Simulation summary

When TaV₂N (tantalum vanadium nitride) (C2/m, No. 12) is calculated with r²SCAN, the volume-normalised absorption cross-section of a small spherical particle in water over 400–700 nm is 11 μm²/μm³ and the volume-normalised absorption cross-section of a small spherical particle in water over 700–1350 nm is 4.1 μm²/μm³.
When Sn₂GeTe₃ (Immm, No. 71) is calculated with r2SCAN+rVV10, the volume-normalised absorption cross-section of a small spherical particle in water over 400–700 nm is 7.0 μm²/μm³ and the volume-normalised absorption cross-section of a small spherical particle in water over 700–1350 nm is 1.4 μm²/μm³.
We ran r²SCAN on HfVP (hafnium vanadium phosphide) (Pnma, No. 62) and found that its volume-normalised absorption cross-section of a small spherical particle in water over 400–700 nm is 13 μm²/μm³ and its volume-normalised absorption cross-section of a small spherical particle in water over 700–1350 nm is 5.0 μm²/μm³.
When Ba₂AuZn₃Ga₄ intermetallic (P4̄m2, No. 115) is calculated with r²SCAN, the volume-normalised absorption cross-section of a small spherical particle in water over 400–700 nm is 19 μm²/μm³ and the volume-normalised absorption cross-section of a small spherical particle in water over 700–1350 nm is 5.6 μm²/μm³.
When ScNi₈ intermetallic (I4/mmm, No. 139) is calculated with r²SCAN, the volume-normalised absorption cross-section of a small spherical particle in water over 400–700 nm is 14 μm²/μm³ and the volume-normalised absorption cross-section of a small spherical particle in water over 700–1350 nm is 4.2 μm²/μm³.
We ran r²SCAN on TmPd2Si (Pnma) and found that its volume-normalised absorption cross-section of a small spherical particle in water over 400–700 nm is 17 μm²/μm³ and its volume-normalised absorption cross-section of a small spherical particle in water over 700–1350 nm is 5.0 μm²/μm³.
When CrRh intermetallic (Pmma, No. 51) is calculated with r²SCAN, the volume-normalised absorption cross-section of a small spherical particle in water over 400–700 nm is 10 μm²/μm³ and the volume-normalised absorption cross-section of a small spherical particle in water over 700–1350 nm is 2.9 μm²/μm³.
We ran r2SCAN+rVV10 on Y6Ge2TeSe3 (C2/m) and found that its volume-normalised absorption cross-section of a small spherical particle in water over 400–700 nm is 16 μm²/μm³ and its volume-normalised absorption cross-section of a small spherical particle in water over 700–1350 nm is 11 μm²/μm³.
When TmH₂ (thulium hydride) (Fm3̄m, No. 225) is calculated with r²SCAN, the volume-normalised absorption cross-section of a small spherical particle in water over 400–700 nm is 7.1 μm²/μm³ and the volume-normalised absorption cross-section of a small spherical particle in water over 700–1350 nm is 35 μm²/μm³.
We ran r²SCAN on Ba₂CuZn intermetallic (Amm2, No. 38) and found that its volume-normalised absorption cross-section of a small spherical particle in water over 400–700 nm is 39 μm²/μm³ and its volume-normalised absorption cross-section of a small spherical particle in water over 700–1350 nm is 6.1 μm²/μm³.
When Zr2GaP (Cmcm) is calculated with r²SCAN, the volume-normalised absorption cross-section of a small spherical particle in water over 400–700 nm is 15 μm²/μm³ and the volume-normalised absorption cross-section of a small spherical particle in water over 700–1350 nm is 7.5 μm²/μm³.
When PdCu₃Zn₄ intermetallic (I4/mmm, No. 139) is calculated with r²SCAN, the volume-normalised absorption cross-section of a small spherical particle in water over 400–700 nm is 29 μm²/μm³ and the volume-normalised absorption cross-section of a small spherical particle in water over 700–1350 nm is 0.86 μm²/μm³.
We ran r²SCAN on clathrate-I Na₄Si₂₃ and found that its volume-normalised absorption cross-section of a small spherical particle in water over 400–700 nm is 4.3 μm²/μm³ and its volume-normalised absorption cross-section of a small spherical particle in water over 700–1350 nm is 12 μm²/μm³.
We ran r²SCAN on TaRuPtCu intermetallic (F4̄3m, No. 216) and found that its volume-normalised absorption cross-section of a small spherical particle in water over 400–700 nm is 9.2 μm²/μm³ and its volume-normalised absorption cross-section of a small spherical particle in water over 700–1350 nm is 3.5 μm²/μm³.
When GeI₃Br₄ (Amm2, No. 38) is calculated with r2SCAN+rVV10, the volume-normalised absorption cross-section of a small spherical particle in water over 400–700 nm is 5.9 μm²/μm³ and the volume-normalised absorption cross-section of a small spherical particle in water over 700–1350 nm is 17 μm²/μm³.
We ran r²SCAN on Y₄ScIn₅ intermetallic (P4/mmm, No. 123) and found that its volume-normalised absorption cross-section of a small spherical particle in water over 400–700 nm is 15 μm²/μm³ and its volume-normalised absorption cross-section of a small spherical particle in water over 700–1350 nm is 4.1 μm²/μm³.
When Cu₅Zn₇In intermetallic (Imm2, No. 44) is calculated with r²SCAN, the volume-normalised absorption cross-section of a small spherical particle in water over 400–700 nm is 8.4 μm²/μm³ and the volume-normalised absorption cross-section of a small spherical particle in water over 700–1350 nm is 1.6 μm²/μm³.
We ran r²SCAN on Sc₂NS (P6₃/mmc, No. 194) and found that its volume-normalised absorption cross-section of a small spherical particle in water over 400–700 nm is 18 μm²/μm³ and its volume-normalised absorption cross-section of a small spherical particle in water over 700–1350 nm is 13 μm²/μm³.
When Ag₇Au₅ intermetallic (Pmm2, No. 25) is calculated with r²SCAN, the volume-normalised absorption cross-section of a small spherical particle in water over 400–700 nm is 43 μm²/μm³ and the volume-normalised absorption cross-section of a small spherical particle in water over 700–1350 nm is 0.65 μm²/μm³.
We ran r²SCAN on BaCa₂LaAu intermetallic (P4/mmm, No. 123) and found that its volume-normalised absorption cross-section of a small spherical particle in water over 400–700 nm is 39 μm²/μm³ and its volume-normalised absorption cross-section of a small spherical particle in water over 700–1350 nm is 7.4 μm²/μm³.
We ran r²SCAN on Mg₂FeRh₃ intermetallic (P4/mmm, No. 123) and found that its volume-normalised absorption cross-section of a small spherical particle in water over 400–700 nm is 15 μm²/μm³ and its volume-normalised absorption cross-section of a small spherical particle in water over 700–1350 nm is 5.2 μm²/μm³.
When Ca₂Ni₄PtGe₃ (calcium nickel platinum germanide) (P4̄m2, No. 115) is calculated with r²SCAN, the volume-normalised absorption cross-section of a small spherical particle in water over 400–700 nm is 24 μm²/μm³ and the volume-normalised absorption cross-section of a small spherical particle in water over 700–1350 nm is 5.8 μm²/μm³.
We ran r²SCAN on Hf₂Ru₃Ga₂ intermetallic (C2/m, No. 12) and found that its volume-normalised absorption cross-section of a small spherical particle in water over 400–700 nm is 9.6 μm²/μm³ and its volume-normalised absorption cross-section of a small spherical particle in water over 700–1350 nm is 4.9 μm²/μm³.
When RhPd₃Si₂ (rhodium palladium silicide) (Pmc2₁, No. 26) is calculated with r²SCAN, the volume-normalised absorption cross-section of a small spherical particle in water over 400–700 nm is 14 μm²/μm³ and the volume-normalised absorption cross-section of a small spherical particle in water over 700–1350 nm is 5.0 μm²/μm³.